Computed values

* amorphous InGaZnO4 of low density (5.24 g/cm³), O atom (bonded to 2 In and 1 Zn; 3.16 Å from the defect) at an O vacancy (charge +2; the missing O was bonded to 1 In and 2 Ga; nearest metals Ga at 1.9 Å, Ga at 2.2 Å, In at 2.7 Å, Ga at 3.2 Å and Zn at 3.5 Å): DFT (r2SCAN) (remark: not checked against measurements; a learned potential made the glass; without the cell's charged background, about 0.2 eV higher per unit of positive charge; with the core hole its sign may differ) initial-state O 1s core-level binding energy shift relative to the O average in the defect-free film 0.26 eV, O 1s binding energy shift in the initial-state approximation, relative to the same atom without the defect 0.05 eV